First-principles data

MACE-MPA-0 (machine-learned potential) predicts that a two-dimensional structure of ordered Hf₀.₅Zr₀.₅S₂ (+2.4% uniaxial strain along the shortest lattice vector, other dimensions fixed) (remark: without LO-TO splitting) has a highest zone-center phonon of 308 cm⁻¹.